Compound; Space group; Functional; Principal component of the electric field gradient at the gallium site [×10²¹ V/m²]; EFG asymmetry (Ga); Modulus of the gallium nuclear quadrupole coupling e²Qq/h [MHz]; Maximum gallium nuclear quadrupole resonance (NQR) frequency [MHz]; Principal component of the electric field gradient at the thorium site [×10²¹ V/m²]; EFG asymmetry (Th)
Tl₃GaTh₂Te₆; C2/m, no. 12; r2SCAN+rVV10; 2.00; 0.02; 8.25; 4.13; -7.39; 0.70